Computed values

crystal  space group  functional  remark  result
Ca1 La2 O6 Zr1  R3  r2SCAN  doubtful  hole mass (harmonic mean over directions) 2.412 m_e
Al1 Na1 Se2  R3m  r2SCAN-L  -  hole mass (harmonic mean over directions) 0.608 m_e
Ba4 Br4 I1 P1  Cm  PBEsol  doubtful  hole mass (harmonic mean over directions) 2.452 m_e
Li2 Mg1 Se2 Sn1 Te2  C2  LDA  -  hole mass (harmonic mean over directions) 0.646 m_e
Al4 S5 Se1  Cm  rVV10  doubtful  hole mass (harmonic mean over directions) 0.541 m_e
Cs5 K3 S2 Se2  Cm  PBEsol  doubtful  hole mass (harmonic mean over directions) 2.368 m_e
Br1 Cl3 Cs1 O1 V1  P1  r2SCAN+D3(BJ)-ATM  doubtful  hole mass (harmonic mean over directions) 3.021 m_e
Ag2 Al1 Ga1 S4  I-4  PBEsol+D3(BJ)  -  hole mass (harmonic mean over directions) 0.530 m_e; shear modulus (Hill average) 18.59 GPa; Young's modulus (Hill average) 51.76 GPa; highest zone-centre vibration of the computed cell 444.1 cm⁻¹; energy of mixing from AgGaS2 and AgAlS2 in the I-42d structure 1.240 meV/atom; Poisson's ratio (Hill average) 0.392
Hf1 S4 Sr2  Pbam  PBEsol  -  hole mass (harmonic mean over directions) 0.561 m_e; shear modulus (Hill average) 31.24 GPa; Young's modulus (Hill average) 79.31 GPa; Poisson's ratio (Hill average) 0.269; longitudinal speed of sound in a polycrystal 4.564 km/s
K3OBr  Pm-3m  r2SCAN  -  hole mass (harmonic mean over directions) 1.360 m_e
Bi1 P4 S4 Sb3  P1  rVV10  -  hole mass (harmonic mean over directions) 0.366 m_e; shear modulus (Hill average) 12.02 GPa; Young's modulus (Hill average) 30.34 GPa; highest zone-centre vibration of the computed cell 433.2 cm⁻¹; Poisson's ratio (Hill average) 0.262
Al1 C1 Li1  F-43m  TM  -  hole mass (harmonic mean over directions) 0.432 m_e
Cl6 Cs1 Ge1 K1  F-43m  PBEsol  doubtful  hole mass (harmonic mean over directions) 1.608 m_e
Hf1 Mg1 O5 Si1  Cc  r2SCAN+D3(BJ)  doubtful  hole mass (harmonic mean over directions) 4.102 m_e
Cl6 Cs1 La1 Na2  R3  SCAN+rVV10  doubtful  hole mass (harmonic mean over directions) 2.810 m_e
Ag1 In1 La4 S8  F-43m  r2SCAN  -  hole mass (harmonic mean over directions) 1.745 m_e; highest zone-centre vibration of the computed cell 312.3 cm⁻¹; energy of mixing from La5AgS8 and In5AgS8 in the F-43m structure 21.06 meV/atom